## Gd2Sn2O7 (Fd-3m)
r2SCAN results
atomic volume: 13.1 A^3/atom